Simulation summary

GGA-PBEsol gives EuPtSn2Si (I4mm) (remark: without LO-TO splitting) a top zone-centre optical mode of 385 cm-1. LMBJ gives InGa2SbAs2 (Cm) a hole conductivity effective mass (directional harmonic mean) of 0.121 m_0. DFT-LDA predicts that stibnite Sb₂S₃ has a theoretical energy band gap of 1.19 eV. Measurements on it find a band gap of 1.7 eV (0 K). AM05 gives CdLaCuGa₂ (I-4m2) a near-Fermi-level density of states (DOS, window half-width ≈ 0.2 eV) of 0.391 states/eV per atom. GW (G0W0 from HSE06) gives RbK₂Cl₃ (P-3m1) a theoretical minimum direct band gap of 8.371 eV. r2SCAN meta-GGA gives MoS₃ (P6₃) a theoretical minimum direct band gap of 0.767 eV. r2SCAN+SOC gives Sr4SSe3 (Pmmm) a volume per atom of 30.0 A^3/atom. N12 gives MgZn5Te6 (Pmm2) a ΔHf of -0.44 eV atom⁻¹.